Simulation summary

Br/Si(100)-(2×1) with Br-Si-Si-Br dimers, etch step (*Si)SiBr3 + Cl2(g) → *SiCl + SiBr3Cl(g) (Cl2 breaking the last Si-Si back bond; once the site has reacted with 2 Br2), 1.18 nm² cell
functional: r2SCAN+rVV10
remark: includes the strain of a crowded layer; may include the relief of strain in an etched pit
change in the cell's outward dipole (after the step, with any gaseous product gone, from the surface before the step): 0.10 e Å

F/Ge(100)-(2×1) with F-Ge-Ge-F dimers, etch step (*Ge)2GeF2 + H2O(g) → (*Ge)GeF2(OH) + *GeH (H2O breaking the Ge-Ge back bond; once the site has reacted with 1 F2), 1.28 nm² cell
functional: r2SCAN+rVV10
change in the cell's outward dipole (at the transition state, from the surface before the step): 0.14 e Å
Hirshfeld charge of the reacting O atom (at the transition state): -0.19 e
Hirshfeld charge of the reacting H atom (at the transition state): 0.02 e
change in the cell's outward dipole (with the products adsorbed, from the surface before the step): 0.07 e Å

a-SiO₂ (1.4 free OH nm⁻²), etch step (*O)3SiF + HF(g) + NH3(g) → (*O)2SiF2 + *OH + NH3(g) (HF breaking the Si-O back bond, with NH3 as the proton's relay), at the Si that starts bonded to F at 1.58, O at 1.63, O at 1.63 and O at 1.65 Å, whose 1.65 Å bond breaks, 1.45 nm² cell
functional: r2SCAN+rVV10
remark: one patch of a glass that a learned potential made; one site of one small amorphous model; the saddle covers only a later part of the step; the surface is metastable, as it has a lower form
change in the cell's outward dipole (at the transition state, from the surface before the step): 0.91 e Å

amorphous Si₃N₄ with F and NH surface densities of 4.3 and 4.3 nm⁻², respectively, etch step (*N)3SiF + FNO(g) → (*N)2SiF2 + *N(NO) (FNO breaking the Si-N back bond), at the Si that starts bonded to F at 1.58, N at 1.73, N at 1.77 and N at 1.80 Å, whose 1.77 Å bond breaks, 1.16 nm² cell
functional: r2SCAN+rVV10
remark: its edge-sharing tetrahedra may be unusually reactive; one patch of a glass that a learned potential made; one site of one small amorphous model; the surface is metastable, as it has a lower form
change in the cell's outward dipole (with the products adsorbed, from the surface before the step): -0.38 e Å